Simulation summary

crystal  symmetry  system  theory  remark  formation enthalpy [eV]
Ru8GeSi7  P4/mmm  neutral Si vacancy (site 5 of 5), 32-atom cell, from the pure elements  MS-B86bl  doubtful: it includes the strain energy of another functional's geometry  1.7
Zr2AgZn6  P6/mmm  neutral Zr-site vacancy, 27-atom cell, chemical potentials of the pure elements  TPSS  doubtful: it includes the strain energy of another functional's geometry  2.7
ScSbTe  I4/mmm  neutral N in an interstitial position, 30-atom cell, chemical potentials of the pure elements  DFT-r2SCAN  doubtful  1.5
In4N3As  P3m1  neutral N-site vacancy (site 2 of 3), 32-atom cell, chemical potentials of the pure elements  DFT (LDA)  doubtful: it includes the strain energy of another functional's geometry  1.7
Pt4NiCuAl9  Cm  neutral Pt-site vacancy (site 1 of 4), 45-atom cell, chemical potentials of the pure elements  DFT-r2SCAN  doubtful  2.6
Pd3Au2Al  C2/m  neutral Au vacancy (site 3 of 3), 36-atom cell, from the pure elements  DFT-r2SCAN  -  1.2
Ca2Ni4InSi3  P-4m2  neutral Ca-site vacancy, 30-atom cell, chemical potentials of the pure elements  PET-OMat-S (machine-learned potential)  -  3.2
Fe3Co  P4/nmm  neutral Fe-site vacancy (site 2 of 3), supercell size: 32 atoms, chemical potential limit: Co-rich  r2SCAN+rVV10  doubtful: it includes the strain energy of another functional's geometry  2.6